fluorite-type CoSi2, +4.5% [110]/[001] shear strain by DFT (r2SCAN) → average nearest-neighbor distance 2.282 angstrom, min. Si–1NN distance 2.282 angstrom, longest Si–neighbour distance in the first coordination sphere 2.320 angstrom
NbMoO4 (space group P-42_1m) by vdW-DF2 → volume 12.2 A^3/atom
Sr3SSe2 (space group P-3m1), at p = 1 GPa by DFT (PBEsol) → volume 28.1 A^3/atom
Rb2CdF2I2 (space group I4/mmm) by hybrid DFT (HSE06) → calculated energy gap 3.76 eV